Within MACE-MPA-0 (machine-learned potential), SnHgCu$_2$S$_2$Te$_2$ [Fmm2, no. 42] is found to have a lowest optical phonon at the zone centre (negative if imaginary) of 31.42 cm⁻¹.
A two-dimensional crystal of PbI$_2$ (+1% biaxial strain in its plane) was studied in HSE06@PBE, where its calculated band gap equals 3.16 eV.